First-principles data

* V_OH defect (one H inside an O vacancy) in a-In-Ga-Zn-O with In:Ga:Zn = 10:1:1: HISS (remark: a learned potential made the glass; not checked against measurements; leaves out levels buried in the valence band; some of its traps are shallow in r2SCAN, and may ionise in a larger cell) σ(occupied KS defect level) over sites, q = -1 0.38 eV
* low-density a-InGaZnO4 (5.24 g/cm³) with interstitial H: DD-PBE0 (remark: a learned potential made the glass; not checked against measurements; leaves out levels buried in the valence band; some of its traps are shallow in r2SCAN, and may ionise in a larger cell) standard deviation over sites of the filled Kohn-Sham defect level (charge -1, as a hydroxyl beside two trapped electrons) 0.50 eV